Calculations on AuAlTi2O6 (space group P4/mmm) (at 9 GPa) with OFR2 yield a computed band gap of 0.00 eV. Calculations on Zr3WSe8 (space group R-3m) with PBEsol yield a computed band gap of 0.00 eV. With r2SCAN, we obtain for IrAuCu4 (space group Pmmm) a computed band gap of 0.00 eV. Calculations on MgHgSeTe (space group P3m1) with HSE06 yield a computed band gap of 0.30 eV.